DFT results

Task: estimate the HSE06 result for Zr(Si)–Zr(Si) in alpha-quartz SiO2 (charge -1, spin 1/2, about C1 symmetry) (remark: a lower, rearranged state exists).
Answer: total oxygen spin population 0.30 electrons, total silicon spin population 0.01 electrons and total zirconium spin population 0.68 electrons